formula & case & functional & remark & reaction energy [eV] \\
\hline
otherwise clean Ge(001) surface in its 2×1 reconstruction under +1.5% in-plane strain & reaction SiH2* → SiH* + H* (decomposition of an adsorbed fragment; the group's H moves to a surface Ge atom that is bonded to its site) bridging neighbouring atoms of two dimers in one row (Ge and Ge), periodic surface cell, 2.64 nm² & rev-vdW-DF2//r²SCAN+rVV10 & not checked against measurements; a state with two lone dangling bonds may have a lower, spin-polarized form & 0.12 \\